Computed values

Al6Sb5As (P-62m) / PBEsol / mean density of states in a window of roughly ±0.4 eV centred on EF: 0.376 states/eV per atom / maximum zone-centre vibrational frequency of the computational cell: 293.4 cm⁻¹ / mixing enthalpy with respect to P63/mmc AlAs and P63/mmc AlSb: 7.533 meV/atom